Simulation summary

Hole-type charge carriers in SmMgIn (P-62m, no. 189) was studied in r2SCAN + spin-orbit coupling (remark: The undoped crystal's own electrons and holes change the coefficient by 10 μV/K or more up to 10²⁰ per cm³ at 300 K, up to 10²¹ at 600 K and up to 10²¹ at 900 K, and the second set's often at heavier doping and lower temperature too. Those values, of which some even have their sign reversed, hang on the overlap, and on giving electrons and holes the same relaxation time. r2SCAN can close a real gap. In the DFT code and without spin-orbit coupling, HSE06 gives these bands no gap), where its thermopower S with 1e+18 carriers/cm³ at 900 K equals -24 μV K⁻¹, its thermopower S with 1e+19 carriers/cm³ at 900 K equals -23 μV K⁻¹, its thermopower S with 1e+20 carriers/cm³ at 900 K equals -18 μV K⁻¹ and its thermopower S with 1e+21 carriers/cm³ at 900 K equals 44 μV K⁻¹.
K3TmV2O8 (P-3m1, no. 164) was studied in r²SCAN, where its high-frequency dielectric constant equals 3.16, its ε_ionic equals 10.6, its refractive index (RI) equals 1.78, its birefringence equals 0.009, its sub-bandgap reflectance equals 0.079 and its α_el equals 22.4 Å³ per formula unit.